- 4H-SiC (No. 186), Oᵢ-As_Si pair, 4H polytype, charge 0, spin 1/2, on the quasi-cubic site of Si, about C1 symmetry, nucleus: C with 4 Si at 1.88 to 1.90 Å, 3.6 Å from the atom with the most spin: DD-PBE0 on HSE06 geometries (remark: this charge is never the stable one; probably depends on the cell's size) A_iso(¹³C) 32.6 MHz, ¹³C anisotropic hyperfine parameter b (A∥ = a + 2b) 0.26 MHz, net unpaired spin inside the atomic Voronoi polyhedron 0.006 electrons
- cubic diamond (C), Hᵢ-V_C pair, charge -2, spin 1/2, about Cs symmetry, nucleus: C with 3 C at 1.48 to 1.51 Å, with the most spin, mean of 2 alike: DD-PBE0 on HSE06 geometries A_iso(¹³C) 184 MHz, ¹³C anisotropic hyperfine parameter b (A∥ = a + 2b) 40.7 MHz, net unpaired spin inside the atomic Voronoi polyhedron 0.363 electrons